Calculated properties

Q: What does r2SCAN give for La<sub>2</sub>AmO<sub>5</sub> (C2/c)?
A: The ΔE<sub>f</sub> is -3.45 eV per atom.

Task: estimate the r2SCAN result for BaPtCu (P-6m2).
Answer: ΔE<sub>f</sub> -0.51 eV per atom

Task: estimate the r2SCAN result for Sr<sub>5</sub>Cd<sub>4</sub>In (P4/mmm).
Answer: ΔE<sub>f</sub> -0.38 eV per atom

Task: estimate the r²SCAN+rVV10 result for FrP<sub>15</sub> (P-1).
Answer: ΔE<sub>f</sub> -0.12 eV per atom

Task: estimate the r²SCAN+rVV10 result for Cs3EuP2S8 (P21).
Answer: ΔE<sub>f</sub> -1.23 eV per atom

Task: estimate the r2SCAN result for Ba2LaNbO6 (Fm-3m).
Answer: ΔE<sub>f</sub> -3.27 eV per atom

Q: What does r²SCAN+U give for MgV2O2(BO3) (Pbam)?
A: The ΔE<sub>f</sub> is -2.69 eV per atom.

Q: What does r2SCAN give for Ca<sub>4</sub>Rh<sub>7</sub>Sn<sub>6</sub> (Im-3m)?
A: The ΔE<sub>f</sub> is -0.67 eV per atom.

Q: What does r²SCAN+U give for V<sub>12</sub>O<sub>29</sub> (P-1)?
A: The ΔE<sub>f</sub> is -2.29 eV per atom.

Task: estimate the r2SCAN result for Sc2CuAuC (P4/mmm).
Answer: ΔE<sub>f</sub> -0.52 eV per atom

Q: What does r²SCAN+rVV10 give for K<sub>6</sub>GeBr<sub>8</sub> (R-3)?
A: The ΔE<sub>f</sub> is -1.67 eV per atom.

Q: What does r2SCAN give for RuBiAsO (P4/nmm)?
A: The ΔE<sub>f</sub> is -0.58 eV per atom.

Q: What does r2SCAN give for Sr<sub>2</sub>Pt<sub>3</sub>Al<sub>4</sub>Si (P-4m2)?
A: The ΔE<sub>f</sub> is -0.88 eV per atom.

Task: estimate the r2SCAN result for LaRhCuSn<sub>2</sub> (P4/nmm).
Answer: ΔE<sub>f</sub> -0.65 eV per atom

Q: What does r2SCAN give for Ti6PtIn (Pm-3)?
A: The ΔE<sub>f</sub> is -0.41 eV per atom.

Q: What does r²SCAN+rVV10 give for SrCuMnTe<sub>3</sub> (P2<sub>1</sub>/m)?
A: The ΔE<sub>f</sub> is -0.83 eV per atom.

Task: estimate the r²SCAN+U result for FrMoF<sub>4</sub> (P4/mbm).
Answer: ΔE<sub>f</sub> -2.90 eV per atom

Task: estimate the r2SCAN result for TmMoO4Cl (C2/m).
Answer: ΔE<sub>f</sub> -2.76 eV per atom

Q: What does r²SCAN+rVV10 give for La<sub>3</sub>AsTe<sub>2</sub> (Immm)?
A: The ΔE<sub>f</sub> is -1.87 eV per atom.

Q: What does r2SCAN give for CaMg<sub>4</sub>Ga<sub>2</sub> (Cmmm)?
A: The ΔE<sub>f</sub> is -0.25 eV per atom.

Task: estimate the r2SCAN result for Y<sub>2</sub>Ti<sub>4</sub>Ga<sub>3</sub>N<sub>3</sub> (C2/c).
Answer: ΔE<sub>f</sub> -1.34 eV per atom

Q: What does r2SCAN give for BaPd<sub>5</sub>Ga<sub>3</sub> (Cmcm)?
A: The ΔE<sub>f</sub> is -0.68 eV per atom.

Q: What does r2SCAN give for TaV5S2 (Immm)?
A: The ΔE<sub>f</sub> is -0.56 eV per atom.

Task: estimate the r²SCAN+rVV10 result for C<sub>6</sub>H<sub>9</sub>Br<sub>2</sub>IN<sub>2</sub> (P-1).
Answer: ΔE<sub>f</sub> -0.19 eV per atom

Task: estimate the r2SCAN result for Sc<sub>2</sub>WC<sub>2</sub> (C2/c).
Answer: ΔE<sub>f</sub> -0.57 eV per atom

Q: What does r2SCAN give for RhCu<sub>11</sub> (C2/m)?
A: The ΔE<sub>f</sub> is 0.00 eV per atom.

Q: What does r2SCAN give for PbGe(PO<sub>4</sub>)<sub>2</sub> (C2/m)?
A: The ΔE<sub>f</sub> is -2.14 eV per atom.

Task: estimate the r²SCAN+U result for LaNiF<sub>5</sub> (C2/c).
Answer: ΔE<sub>f</sub> -3.47 eV per atom

Q: What does r2SCAN give for Ti4SiC2As (P-6m2)?
A: The ΔE<sub>f</sub> is -0.93 eV per atom.

Task: estimate the r2SCAN result for Na<sub>2</sub>Mn<sub>2</sub>SnS<sub>6</sub> (C2/m).
Answer: ΔE<sub>f</sub> -0.97 eV per atom

Q: What does r2SCAN give for EuLuS<sub>2</sub> (R-3m)?
A: The ΔE<sub>f</sub> is -2.29 eV per atom.

Q: What does r2SCAN give for Ba<sub>2</sub>Au<sub>4</sub>Zn<sub>3</sub>Sn (P-4m2)?
A: The ΔE<sub>f</sub> is -0.57 eV per atom.